| Compound | Symmetry | System | Method | Remark | Result |
|---|---|---|---|---|---|
| hexagonal TiMo2GaC2 | P63/mmc | lattice fixed to that of TiMo2AlC2 | DFT (r2SCAN) | - | nearest-neighbor distance averaged over all atoms 2.232 Å; average distance from the Ga site to its 12 nearest neighbors 2.880 Å |
| baddeleyite-type HfO2 | - | [001]–[010] shear strain: +2.25% | DFT (r2SCAN) | - | nearest-neighbor distance averaged over all atoms 2.073 Å; shortest bond length from O to its first coordination sphere 2.037 Å; distance from O to its farthest first-shell neighbor 2.271 Å |
| tetragonal SrCdBiF | P4/nmm | +2% strain along [110], no Poisson relaxation | hybrid DFT (HSE06) | - | nearest-neighbor distance averaged over all atoms 2.790 Å; shortest bond length from Cd to its first coordination sphere 2.998 Å; distance from Cd to its farthest first-shell neighbor 3.268 Å |
| trigonal In2Ga2Sb3As | P3m1 | (0001) plane strained biaxially by +3%, remaining dimensions unchanged | DFT (r2SCAN) | - | nearest-neighbor distance averaged over all atoms 2.710 Å; shortest bond length from Sb to its first coordination sphere 2.685 Å; distance from Sb to its farthest first-shell neighbor 2.869 Å |
| tetragonal CdHg2ZnTe4 | P-4m2 | (110) plane strained biaxially by +2%, remaining dimensions unchanged | hybrid DFT (HSE06) | - | nearest-neighbor distance averaged over all atoms 2.818 Å; shortest bond length from Zn to its first coordination sphere 2.734 Å; distance from Zn to its farthest first-shell neighbor 2.734 Å |
| rhombohedral ZnS | R3m | lattice fixed to that of ZnSe | DFT (r2SCAN) | - | nearest-neighbor distance averaged over all atoms 2.452 Å; average distance from the S site to its 4 nearest neighbors 2.454 Å |
| tetragonal Pd2CuIn | P4/mmm | lattice fixed to that of Ag2CuIn | DFT (r2SCAN) | - | nearest-neighbor distance averaged over all atoms 2.840 Å; average distance from the Pd site to its 12 nearest neighbors 2.883 Å |
| rhombohedral Ca2AuAs | R3m | lattice fixed to that of Ba2AuAs | DFT (r2SCAN) | - | nearest-neighbor distance averaged over all atoms 3.064 Å |
| orthorhombic ordered Hg0.5Zn0.5S | Pna21 | (001) plane strained biaxially by +2%, remaining dimensions unchanged | hybrid DFT (HSE06) | - | nearest-neighbor distance averaged over all atoms 2.436 Å; shortest bond length from Zn to its first coordination sphere 2.382 Å; distance from Zn to its farthest first-shell neighbor 2.397 Å |
| trigonal SrMn2Sb2 | P-3m1 | (0001) plane strained biaxially by +2%, remaining dimensions unchanged | DFT (PBEsol) | not the ground state | nearest-neighbor distance averaged over all atoms 2.769 Å; shortest bond length from Sr to its first coordination sphere 3.308 Å; distance from Sr to its farthest first-shell neighbor 3.308 Å |
| monoclinic K3MgCdBiO6 | C2 | lattice fixed to that of K3MgCoBiO6 | hybrid DFT (HSE06) | - | nearest-neighbor distance averaged over all atoms 2.242 Å; average distance from the Cd site to its 6 nearest neighbors 2.302 Å |
| CdSiN2 | R-3m | on the lattice of CdCN2 | DFT (r2SCAN) | - | nearest-neighbor distance averaged over all atoms 1.726 Å; average distance from the Si site to its 2 nearest neighbors 1.557 Å |
| cubic MgCa3O4 | P-43m | lattice fixed to that of MgCd3O4 | DFT (r2SCAN) | - | nearest-neighbor distance averaged over all atoms 2.061 Å; average distance from the Ca site to its 4 nearest neighbors 2.196 Å |
| C54-TiSi2 | - | (001) plane strained biaxially by -3.6%, remaining dimensions unchanged | DFT (r2SCAN) | - | nearest-neighbor distance averaged over all atoms 2.503 Å; shortest bond length from Ti to its first coordination sphere 2.520 Å; distance from Ti to its farthest first-shell neighbor 2.677 Å |
| rhombohedral SrAu2Zn | R-3m | lattice fixed to that of SrRh2Zn | DFT (r2SCAN) | - | nearest-neighbor distance averaged over all atoms 2.776 Å; average distance from the Au site to its 7 nearest neighbors 2.815 Å |
| tetragonal BaAgGa3 | I4mm | (001) plane strained biaxially by +2.4%, remaining dimensions unchanged | DFT (r2SCAN) | - | nearest-neighbor distance averaged over all atoms 2.881 Å; shortest bond length from Ag to its first coordination sphere 2.708 Å; distance from Ag to its farthest first-shell neighbor 2.746 Å |